DFT results

HfO2 on Si(001), O atom (bonded to 2 Si at 1.66 to 1.67 Å with an angle of 142°; 1.7 Å from the defect's centre; 0.1 Å into the amorphous HfO2 from the interface) at a Si dangling bond (backed by two Si and one O) (charge 0; spin moment 1 μB; 0.5 Å into the Si from the interface) in a stack
functional: PBEsol ΔSCF on HSE06 geometries
remark: atoms' shifts narrowly missed their lab check; one small model of the interface; the mean of any spin-split line
O 1s chemical shift relative to the same atom in the absence of the defect: -0.09 eV

bare a-InGaZnO4, O atom (bonded to C, and to Zn of the surface) of intact adsorbed dicobalt hexacarbonyl tert-butylacetylene, adsorbed at an areal density of 0.86/nm²
functional: PBEsol ΔSCF on r2SCAN+rVV10 geometries
remark: not checked against measurements; one small patch, and a learned potential made the glass
core-level O 1s binding-energy shift (relative to O bonded to C in gaseous CCTBA): 0.04 eV